compound; case; method; hole mass (harmonic mean over directions) [m_e]; energy relative to the unstrained cell [meV/atom]; mean in-plane stress, positive in tension [GPa]
cubic aluminum arsenide; -0.8% biaxial strain parallel to (110); DFT (r2SCAN); 0.272; 1.539; -1.321